Computed values

amorphous phase of InGaZnO4 (3 K/ps quench), O atom (bonded to 3 In and 1 Zn at 1.97 to 2.29 Å), defect-free, quenched sample 4 by LAK on r2SCAN geometries (remark: such values missed their lab check; a learned potential made the glass) -> ¹⁷O QCC (C_Q) -1.56 MHz